{"formula": "Ti3W5", "sg": "Pmm2", "xc": "r²SCAN+SOC", "near-Fermi-level density of states (DOS, window half-width ≈ 0.2 eV) [states/eV per atom]": 1.046}
{"formula": "SrPbCu2O2Te2", "sg": "P3m1", "xc": "hybrid DFT (HSE06)", "near-Fermi-level density of states (DOS, window half-width ≈ 0.2 eV) [states/eV per atom]": 0.360}